β-Si$_{3}$N$_{4}$, point defect $\mathrm{Ir_{Si}}$, net spin 1 μB at charge -2 and 0 μB at charge -3, in a metastable form at charge -2 by DD-r2SCAN (remark: the spin is unsure; a lower electronic state was found; one vibration describes it poorly; such values missed their lab check) => Huang Rhys factor (charge -2, from the geometry of charge -3) 50, effective phonon energy (charge -2, along the -2/-3 configuration coordinate) 28 meV, Huang Rhys factor (charge -3, from the geometry of charge -2) 18, effective phonon energy (charge -3, along the -2/-3 configuration coordinate) 48 meV, emission width at 0 K (electron capture at charge -2) 0.41 eV, emission width at 0 K (hole capture at charge -3) 0.50 eV